Computed values

We ran r2SCAN+D3(BJ)-ATM on the (010) surface of monoclinic La₃GaO (No. 12) (8.7 Å film) and found that its γ_surf is 0.94 J/m². We ran DFT (r2SCAN) on the (001) surface of RhPt (P4/nmm) (7.7 Å film) and found that its γ_surf is 1.80 J/m². When the (10-11) surface of trigonal ordered W₀.₅Mo₀.₅Ru₃ (No. 164) (8.3 Å film) is calculated with HSEsol (remark: doubtful: it includes the strain energy of another functional's geometry), the γ_surf is 3.39 J/m². When the (001) surface of tetragonal Sc₅CN₄ (No. 87) (9.0 Å film) is calculated with DFT (r2SCAN), the γ_surf is 1.40 J/m². When the (100) surface of monoclinic Au₈Ag₃ (No. 12) (8.8 Å film) is calculated with DFT (PBEsol), the γ_surf is 1.26 J/m². When the (010) surface of orthorhombic Ti₆CoCu₅ (No. 35) (12.9 Å film) is calculated with DFT (LDA) (remark: doubtful: it includes the strain energy of another functional's geometry), the γ_surf is 1.94 J/m². We ran hybrid DFT (HSE06) on the (010) surface of Sr2HfBiO6 (P21/c) (8.9 Å film) (remark: doubtful: it includes the strain energy of another functional's geometry) and found that its γ_surf is 0.72 J/m². We ran r2SCAN+D3(BJ) on the (111) surface of Ti6Sn2O (Fm-3m) (14.3 Å film) and found that its γ_surf is 2.05 J/m². When the (100) surface of Sr4PbSe5 (I4/m) (19.6 Å film) is calculated with SevenNet-l3i5 (machine-learned potential), the γ_surf is 0.43 J/m². We ran PET-OMat-S (machine-learned potential) on the (100) surface of monoclinic RbAgInCl₆ (No. 5) (13.8 Å film) and found that its γ_surf is 0.08 J/m². We ran DFT (r2SCAN) on the (100) surface of tetragonal La₂NBi (No. 129) (11.9 Å film) and found that its γ_surf is 0.89 J/m². When the (100) surface of tetragonal LaRhPdP₂ (No. 129) (6.3 Å film) is calculated with PET-OMAD-S (machine-learned potential), the γ_surf is 1.10 J/m². When the (110) surface of tetragonal PdNi₄Cu₄ (No. 139) (10.7 Å film) is calculated with DFT (r2SCAN), the γ_surf is 2.32 J/m². When the (010) surface of orthorhombic Pd₃Ag₄ (No. 71) (9.9 Å film) is calculated with hybrid DFT (HSE06) (remark: doubtful: it includes the strain energy of another functional's geometry), the γ_surf is 1.16 J/m². When the (010) surface of orthorhombic LaPSe (No. 62) (11.6 Å film) is calculated with r2SCAN+rVV10, the γ_surf is 1.14 J/m². When the (110) surface of TaPt (P4/nmm) (14.2 Å film) is calculated with DFT (PBEsol), the γ_surf is 2.24 J/m². When the (010) surface of monoclinic Hf₃Ti₂TaN₆ (No. 12) (9.3 Å film) is calculated with HISS (remark: doubtful: it includes the strain energy of another functional's geometry), the γ_surf is 2.68 J/m². We ran optB88-vdW on the (110) surface of Mg2Zn3Al2 (C2/m) (11.1 Å film) (remark: doubtful: it includes the strain energy of another functional's geometry) and found that its γ_surf is 0.81 J/m². We ran r2SCAN+SOC on the (110) surface of TiTaWAl (P4mm) (4.6 Å film) and found that its γ_surf is 2.41 J/m². We ran DFT (PBEsol) on the (11-20) surface of trigonal TlMnSbI₆ (No. 149) (3.8 Å film) and found that its γ_surf is 0.14 J/m². We ran DFT (PBEsol) on the (110) surface of CsClF (I4/mmm) (9.0 Å film) and found that its γ_surf is 0.10 J/m². When the (110) surface of Ru2RhPt (P4mm) (7.6 Å film) is calculated with PET-MAD-S 1.6 (machine-learned potential), the γ_surf is 2.71 J/m². We ran SevenNet-0 (machine-learned potential) on the (110) surface of cubic Ba₂Au (No. 227) (11.6 Å film) and found that its γ_surf is 0.23 J/m². We ran DFT (r2SCAN) on the (10-10) surface of HfCoAl (P-62m) (17.7 Å film) and found that its γ_surf is 2.41 J/m².